Computed values

## Al8CuRh2 (C2/m), Ge_Al center (13-fold site), 1-in-24 replacement
optB88-vdW results
density of states within about 0.4 eV of the Fermi energy: 0.274 states/eV per atom

## CaGa6Ni3Pd (Amm2)
r²SCAN results
density of states within about 0.4 eV of the Fermi energy: 0.369 states/eV per atom
Hill shear modulus: 47.83 GPa
Hill Young's modulus E_H: 126.3 GPa
formation energy referenced to the P-6m2 phases of CaPd4Ga6 and CaNi4Ga6: -1.993 meV/atom
Poisson's ratio (Hill): 0.320
speed of sound (longitudinal, polycrystalline): 4.956 km s⁻¹

## MoPt2Si3 (Pmc2_1), Pd_Pt center (10-fold site), 1-in-8 replacement
r²SCAN results
density of states within about 0.4 eV of the Fermi energy: 0.206 states/eV per atom

## Pt7Sn (Fm-3m), Pt_Sn⁰ center, supercell of 32 atoms
r²SCAN results
density of states within about 0.4 eV of the Fermi energy: 1.107 states/eV per atom

## Hf2S5TaTe (P3m1), Ga_Hf center (6-fold site), 1-in-8 replacement
LDA results
density of states within about 0.4 eV of the Fermi energy: 0.386 states/eV per atom

## Cu6La2P3 (P31m), La_i⁰ center, supercell of 33 atoms
r²SCAN+D3(BJ)-ATM+SOC results
density of states within about 0.4 eV of the Fermi energy: 0.322 states/eV per atom

## B2 IrAl (Pm-3m), Mo substituting for Ir, 6.25% Mo
vdW-DF3-opt2 results
density of states within about 0.4 eV of the Fermi energy: 0.260 states/eV per atom

## C2CrNb2W (P4mm), V_Cr⁰ center, supercell of 24 atoms
r²SCAN results
density of states within about 0.4 eV of the Fermi energy: 0.420 states/eV per atom

## Al3CoSc2 (P6_3/mmc), Co_Sc⁰ center, supercell of 36 atoms
PBEsol results
density of states within about 0.4 eV of the Fermi energy: 0.731 states/eV per atom
spin polarization P close to the Fermi level: -0.99 %
highest spin magnetic moment among all atomic sites: 1.091 μ_B

## AgInZr6 (Pm-3)
r²SCAN+D3(BJ)-ATM+SOC results
density of states within about 0.4 eV of the Fermi energy: 0.913 states/eV per atom

## Co3CuRe2Si3 (Amm2)
SCAN+rVV10 results
density of states within about 0.4 eV of the Fermi energy: 0.865 states/eV per atom

## Co2Pd3Ni3 (Cm), neutral Ni-on-Pd antisite (next to 4 Co, 5 Ni and 3 Pd), 24-atom cell
SOGGA results
density of states within about 0.4 eV of the Fermi energy: 1.316 states/eV per atom
spin polarization P close to the Fermi level: -66.32 %
total spin moment m_s of the cell: 20.14 μ_B
highest spin magnetic moment among all atomic sites: 1.870 μ_B